Calculated properties

We ran r2SCAN on an Ag_i center in wurtzite gallium nitride (charge +1, atom: Ag with 5 N at 2.06 to 2.55 Å and 5 Ga at 2.29 to 2.57 Å, part of the defect) and found that its ground-state Bader charge of Ag is 0.33 e.
We ran r2SCAN on vacancy-mediated Ag diffusion in titanium monosilicide (TiSi) (Pnma) (on the Ti site, paired with a V_Ti, axes b < c < a) and found that its Bader atomic charge of silver in the transition-state configuration is -0.20 e, its magnetic moment of Ag at the transition state is 0 μ_B, its saddle-point relaxation volume is 8.5 Å³, its shortest Ag–Si separation in the transition-state geometry is 2.54 Å and its shortest Ag–Ti separation in the transition-state geometry is 2.99 Å.